a free-standing (100) film of 8 cation layers cut from rock salt (Fm-3m) GaN, 2×2 cell, with 2 H2O taken up on each face per 36 Å² cell by one-shot HSE06 on r2SCAN+rVV10 orbitals and geometries (remark: not checked against measurements; it may have no barrier to the lower form; only metastable) => total energy referenced to the bulk P63mc wurtzite crystal and isolated H2O molecules (T = 0 K) 784.7 meV per cation
free-standing ZnO (100) thin film of 6 cation layers (body-centred tetragonal, P42/mnm), indices based on a 5.5 × 5.5 × 3.3 Å unit cell, 2×1 supercell, coverage of 2 H2O per 36 Å² on each side by PBEsol on r2SCAN+rVV10 geometries (remark: not checked against measurements) => total energy referenced to the bulk P63mc wurtzite crystal and isolated H2O molecules (T = 0 K) 24.0 meV per cation, bulk energy of the source polymorph relative to wurtzite (P63mc) 61.9 meV per cation